Calculated properties

SevenNet-0 (machine-learned potential) gives Ca2CdSbBr3 in #123 (remark: doubtful: the cell and its end members may not have kept one structure) an energy of mixing ΔE_mix (reference states: Ca3SbBr3 and Cd3SbBr3, both in space group Pm-3m) of -30.07 meV per atom.
DFT (PBEsol) predicts that CaCd2SbBr3 in P4/mmm (remark: doubtful: the cell and its end members may not have kept one structure) has an energy of mixing ΔE_mix (reference states: Ca3SbBr3 and Cd3SbBr3, both in space group Pm-3m) of -7.757 meV per atom.